Crystal & Symmetry & Case & Functional & Remark & Result \\
\hline
monoclinic Mg$_2$Sc$_2$MoWO$_8$ & C2/m, no. 12 & - & HSE06 hybrid DFT & not the ground state; doubtful & m$_e$* 0.46 m₀ \\
rhombohedral Cd$_4$S$_2$SeTe & R3m, no. 160 & - & PET-MAD-S 1.6 (machine-learned potential) & - & formation energy per atom -0.7 eV atom⁻¹ \\
tetragonal Pd$_2$AuZn$_3$ & P4/mmm, no. 123 & under biaxial strain of +1.5% in the (001) plane & revTPSS & - & density of states N(E) averaged over approximately E$_F$ ± 0.2 eV 0.326 states/eV per atom \\
orthorhombic vanadium monoboride (VB) & Pnma, no. 62 & in the unit cell of MnB & DFT (PBEsol) & - & lowest q = 0 optical phonon frequency ν$_{opt}$ (minus sign if imaginary) 320.4 cm⁻¹ \\